formula	case	theory	remark	intrinsic activation energy of the surface step, from the adsorbed reactant [eV]
reaction Ru(cyclo[CH2CHCHCHCHCH])(cymene)* → Ru(cymene)* + cyclo[CH2CHCHCHCHCH]* on Ru(10-15)	cymene: p-cymene	r2SCAN+rVV10//rev-vdW-DF2	the same calculation in rev-vdW-DF2 missed its lab check	0.43